Computed values

According to HSE06, a neutral Li_Na center in hexagonal LiNa2O4Sb (P-6m2) (under -1% of biaxial strain in the (0001) plane (on the ordered crystal's own axes), 32-atom cell) has a computed highest occupied to lowest unoccupied eigenvalue gap of 0.000 eV.